{"compound": "Ibam SiSe2(100) on P212121 BaGeO3(001)", "method": "r2SCAN+rVV10", "W_sep [J m⁻²]": 0.207, "shortest film–substrate distance [Å]": 3.06, "interface dipole potential [eV]": 0.185}
{"compound": "CaMg2Sb2(0001) (P-3m1)/Li2Se(110) (Fm-3m) interface, coincidence cell 3", "method": "r2SCAN+rVV10", "W_sep [J m⁻²]": 0.737, "shortest film–substrate distance [Å]": 2.58, "interface dipole potential [eV]": 0.0754}
{"compound": "InAs(110) (F-43m)/GeO2(110) (P4_2/mnm) interface", "method": "r2SCAN+rVV10", "W_sep [J m⁻²]": 1.12, "shortest film–substrate distance [Å]": 2.17, "interface dipole potential [eV]": -1.44}
{"compound": "Cmcm ZrGe2(001) on C2/c CaGa4O7(110)", "method": "r2SCAN+rVV10", "remark": "this method failed a lab check: work of separation", "W_sep [J m⁻²]": 1.58}
{"compound": "BeAl2O4(100) (Pnma)/LiI(100) (Fm-3m) interface", "method": "r2SCAN+rVV10", "W_sep [J m⁻²]": 1.62, "shortest film–substrate distance [Å]": 1.92, "interface dipole potential [eV]": -0.697}
{"compound": "CsF(100) (Fm-3m)/Si(110) (Fd-3m) interface, coincidence cell 2", "method": "r2SCAN+rVV10", "W_sep [J m⁻²]": 0.299, "shortest film–substrate distance [Å]": 1.71, "interface dipole potential [eV]": -1.93}
{"compound": "P-3m1 ZrSe2(0001) on R-3 MgPSe3(0001)", "method": "r2SCAN+rVV10", "W_sep [J m⁻²]": 0.305, "shortest film–substrate distance [Å]": 3.81, "interface dipole potential [eV]": 0.138}
{"compound": "Sn(100)/fluorite-structured ThO2(110) interface", "method": "r2SCAN+rVV10", "remark": "this method failed a lab check: a work of adhesion's change between two substrates", "W_sep [J m⁻²]": 0.870, "interfacial work of adhesion (bounded above by 2γ of the metal) [J m⁻²]": 0.865, "contact angle [degrees]": 62.8}
{"compound": "Mo2C(010) (Pbcn)/CoSn2(110) (I4/mcm) interface", "method": "r2SCAN+rVV10", "W_sep [J m⁻²]": 2.95, "shortest film–substrate distance [Å]": 2.15}
{"compound": "Zn(0001) (P6_3/mmc)/SrO(100) (Fm-3m) interface", "method": "r2SCAN+rVV10", "remark": "this method failed a lab check: work of separation", "W_sep [J m⁻²]": 0.751}
{"compound": "Sr2NI(10-11) (R-3m)/PtS(110) (P4_2/mmc) interface", "method": "r2SCAN+rVV10", "W_sep [J m⁻²]": 1.27, "shortest film–substrate distance [Å]": 1.95, "interface dipole potential [eV]": -2.21}
{"compound": "PaN(110) (Fm-3m)/LaRh(001) (Cmcm) interface", "method": "r2SCAN+rVV10", "W_sep [J m⁻²]": 2.82, "shortest film–substrate distance [Å]": 2.38, "work function difference (PaN minus LaRh) [eV]": -0.255}
{"compound": "Cu3Ge(100) (Pmmn)/V3S(101) (I-42m) interface", "method": "r2SCAN+rVV10", "W_sep [J m⁻²]": 3.25, "shortest film–substrate distance [Å]": 2.45, "work function difference (Cu3Ge minus V3S) [eV]": 0.701}
{"compound": "BeSe(110) (F-43m)/Tm2O3(110) (Ia-3) interface", "method": "r2SCAN+rVV10", "W_sep [J m⁻²]": 1.92, "shortest film–substrate distance [Å]": 1.54, "interface dipole potential [eV]": 2.96}
{"compound": "InGa3N4(010) (Cm) [wurtzite (11-20)]/ZnGeAs2(100) (I-42d) interface", "method": "r2SCAN+rVV10", "W_sep [J m⁻²]": 1.43, "shortest film–substrate distance [Å]": 1.87, "interface dipole potential [eV]": 0.499}
{"compound": "TiS3(101) (P2_1/m)/CdP2(100) (Pna2_1) interface", "method": "r2SCAN+rVV10", "W_sep [J m⁻²]": 0.409, "shortest film–substrate distance [Å]": 2.65, "interface dipole potential [eV]": 0.241}
{"compound": "InGaAs2(100) (P-4m2) [zincblende (110)]/Mg3Nb6O11(01-12) (P-3m1) interface", "method": "r2SCAN+rVV10", "W_sep [J m⁻²]": 1.32, "shortest film–substrate distance [Å]": 2.06, "interface dipole potential [eV]": 1.37}
{"compound": "TiRe(100) (Pm-3m)/FeCo(110) (Pm-3m) interface", "method": "r2SCAN+rVV10", "W_sep [J m⁻²]": 5.02, "shortest film–substrate distance [Å]": 2.41, "work function difference (TiRe minus FeCo) [eV]": -0.210}
{"compound": "Mo(111) (Im-3m)/WP2(111) (Cmc2_1) interface", "method": "r2SCAN+rVV10", "W_sep [J m⁻²]": 3.93, "shortest film–substrate distance [Å]": 2.31, "work function difference (Mo minus WP2) [eV]": -0.622}
{"compound": "HfO2(010) (Pbca)/CaZnF4(001) (I4_1/a) interface", "method": "r2SCAN+rVV10", "W_sep [J m⁻²]": 2.51, "shortest film–substrate distance [Å]": 1.94, "interface dipole potential [eV]": 0.0200}
{"compound": "bilayer ScAgP2Se6", "method": "r2SCAN+rVV10", "remark": "this method failed a lab check: work of separation", "work of separation W_sep [J m⁻²]": 0.256}
{"compound": "P-62m TaN(10-10) on R-3 ZnTiO3(0001)", "method": "r2SCAN+rVV10", "remark": "this method failed a lab check: work of separation", "W_sep [J m⁻²]": 2.69}
{"compound": "bilayer FeI2", "method": "r2SCAN+rVV10", "work of separation W_sep [J m⁻²]": 0.219, "shear-mode force constant per unit area [GPa/nm]": 9.48, "vdW gap between facing atomic planes [Å]": 3.55}
{"compound": "RuSi(110) (P2_13)/SiO2(01-11) (P3_221) interface", "method": "r2SCAN+rVV10", "W_sep [J m⁻²]": 1.39, "shortest film–substrate distance [Å]": 1.67, "interface dipole potential [eV]": 0.217}
{"compound": "CuPd(110)/trigonal boria-structured B2O3(01−11) interface", "method": "r2SCAN+rVV10", "remark": "this method failed a lab check: a work of adhesion's change between two substrates", "W_sep [J m⁻²]": 0.500, "interfacial work of adhesion (bounded above by 2γ of the metal) [J m⁻²]": 0.499, "contact angle [degrees]": 138}
{"compound": "IrGe(001) (Pnma)/La2O3(01-11) (P-3m1) interface", "method": "r2SCAN+rVV10", "remark": "this method failed a lab check: work of separation", "W_sep [J m⁻²]": 1.15}
{"compound": "RuSi(110) (P2_13)/SnO2(100) (P4_2/mnm) interface", "method": "r2SCAN+rVV10", "W_sep [J m⁻²]": 2.25, "shortest film–substrate distance [Å]": 1.63, "interface dipole potential [eV]": -0.697}
{"compound": "Be(0001)/fluorite-structured BaF2(111) interface", "method": "r2SCAN+rVV10", "remark": "this method failed a lab check: a work of adhesion's change between two substrates", "W_sep [J m⁻²]": 0.570, "interfacial work of adhesion (bounded above by 2γ of the metal) [J m⁻²]": 0.566, "contact angle [degrees]": 136}
{"compound": "C2/c LaNbO4(22-1) on P-3m1 CaMg2As2(10-11), fit 2", "method": "r2SCAN+rVV10", "W_sep [J m⁻²]": 0.926, "shortest film–substrate distance [Å]": 2.05, "interface dipole potential [eV]": -0.285}
{"compound": "Pnma BaCu2S2(001) on P4/nmm CaHCl(001)", "method": "r2SCAN+rVV10", "W_sep [J m⁻²]": 0.341, "shortest film–substrate distance [Å]": 3.09, "interface dipole potential [eV]": -0.310}
{"compound": "Mg(0001) (P6_3/mmc)/NaF(100) (Fm-3m) interface", "method": "r2SCAN+rVV10", "remark": "this method failed a lab check: work of separation", "W_sep [J m⁻²]": 0.228}
{"compound": "CsF(100) (Fm-3m)/Ba3In2O6(001) (I4/mmm) interface", "method": "r2SCAN+rVV10", "W_sep [J m⁻²]": 0.822, "shortest film–substrate distance [Å]": 2.72, "interface dipole potential [eV]": -0.979}